Computed values

compound, symmetry, case, theory, remark, result
ThCr2Si2-type Pd2Sb2Sr, "I4/mmm, no. 139", -, PET-OMAD-S (machine-learned potential), -, volume 23 A^3/atom
CK2O7SiSn, "P21/m, no. 11", -, SevenNet-0 (machine-learned potential), without LO-TO splitting, maximum zone-center phonon frequency (no LO-TO splitting) 1658 cm-1
AlB3As4, P-43m, -3% biaxial strain in the (001) plane, LDA, -, CBM effective mass 0.31 m0
WS2, -, sheet, PBEsol, -, conduction band minimum below the vacuum level 3.8 eV